| Formula | Method | Result |
|---|---|---|
| CH3CH(CH3)NC(CH3)NC(CH3)CH3 adsorbed on Al/Cu-terminated θ-CuAl2(101) | rev-vdW-DF2 | shortest C–Al bond length between adsorbate and surface 2.07 Å; shortest N–Al bond length between adsorbate and surface 1.96 Å; shortest N–Cu bond length between adsorbate and surface 2.11 Å; r_max(C–C), adsorbate-internal bonds 1.53 Å; maximum C-N bond length within the adsorbate 1.52 Å |
| CHCHC adsorbed on Al-terminated NiAl(100) | rev-vdW-DF2 | shortest C–Al bond length between adsorbate and surface 1.94 Å; C-C bond length of the adsorbed species 1.40 Å; intramolecular C–H bond length of the adsorbed species 1.10 Å |